Relaxed structures from a DFT study of a free-standing 0.58 nm diameter [2-1-10] nanowire of Pd2Al3 (P-3m1); 7 atoms per repeat

They can include metastable forms, forms that only their symmetry keeps from distorting, and reference structures, such as a clean host or a free molecule. Many lattices were held, and may come from another functional.

A wire (4 Al and 3 Pd atoms), relaxed in PBEsol:
7
Lattice="4.2184 0 0 0 16.4 0 0 -8.2 14.2028" pbc="T F F"
Al 0 5.138 5.489
Pd 2.109 3.846 5.856
Al 2.109 6.169 6.853
Al 0 2.754 7.193
Pd 2.109 1.667 7.733
Pd 0 5.237 8.011
Al 2.109 3.89 8.575

A wire (4 Al and 3 Pd atoms), relaxed in r2SCAN:
7
Lattice="4.2184 0 0 0 16.4 0 0 -8.2 14.2028" pbc="T F F"
Al 0 5.096 5.544
Pd 2.109 3.788 5.711
Al 2.109 6.05 6.87
Al 0 2.851 7.16
Pd 2.109 1.7 7.737
Pd 0 5.3 8.117
Al 2.109 3.915 8.571
